Simulation summary

Formula	Space group	System	Method	Result
Ta2MoIr	P42/mmc	(210) surface	r2SCAN	work function 4.38 eV
CaB2O6	Immm	-	r2SCAN	formation energy -1.98 eV per atom